DFT results

The Al$_\text{As}^{0}$ defect (site 2 of 3) in tetragonal Al$_7$P$_2$As$_5$ [I$\bar{4}$m2] (70-atom cell, from the pure elements) was studied in r²SCAN+D4 (remark: doubtful: it includes the strain energy of another functional's geometry), where its defect formation energy equals 4.28 eV.
The Sr$_\text{Au}^{0}$ defect in hexagonal intermetallic SrPd$_3$Au$_2$ [P6/mmm] (36-atom cell, from the pure elements) was studied in r²SCAN+SOC (remark: doubtful: it includes the strain energy of another functional's geometry), where its defect formation energy equals 0.05 eV.
Within PET-OMat-S (machine-learned potential), the Co$_\text{Ge}^{0}$ defect in orthorhombic Ru$_3$Co$_3$Ge$_2$Si$_4$ [Amm2] (36-atom cell, from the pure elements) is found to have a defect formation energy of -0.44 eV.
Within DFT (r2SCAN), the Se$_\text{Ge}^{0}$ defect in tetragonal Y$_4$GeSnSe$_2$ [I$\bar{4}$m2] (32-atom cell, from the pure elements) is found to have a defect formation energy of -2.28 eV.
The V$_\text{Sr}^{0}$ defect in cubic intermetallic Sr$_2$Ca$_6$IrPd [Fm$\bar{3}$m] (30-atom cell, from the pure elements) was studied in MACE-MPA-0 (machine-learned potential), where its defect formation energy equals 0.59 eV.
A neutral Pd interstitial in Pd2SnSe3 [P-3] (36-atom cell, from the pure elements) was studied in DFT (r2SCAN), where its defect formation energy equals -0.58 eV.
A neutral Pb-on-Se antisite in Pb3SnS3Se [R3m] (32-atom cell, from the pure elements) was studied in DFT (r2SCAN), where its defect formation energy equals 3.22 eV.
Within DFT (r2SCAN), a neutral B interstitial in TiNi2CuAl2 [Amm2] (24-atom cell, from the pure elements) is found to have a defect formation energy of 1.55 eV.
Within PET-OMAD-S (machine-learned potential), the V$_\text{Au}^{0}$ defect in tetragonal intermetallic NiAuIn$_4$ [P4/mmm] (24-atom cell, from the pure elements) is found to have a defect formation energy of 1.19 eV.
Within DFT (r2SCAN), the N$_\text{i}^{0}$ defect in monoclinic zirconium titanium vanadium silicide ZrTi$_3$V$_2$Si$_6$ [Pm] (24-atom cell, from the pure elements) is found to have a defect formation energy of -0.94 eV.
Within DFT (r2SCAN), a neutral Al vacancy in Zr5AlSb3 [P63/mcm] (36-atom cell, from the pure elements) is found to have a defect formation energy of 1.27 eV.
Within DFT (PBEsol), a neutral H interstitial in NaBiHf2O6 [R3] (40-atom cell, from the pure elements) is found to have a defect formation energy of 1.42 eV.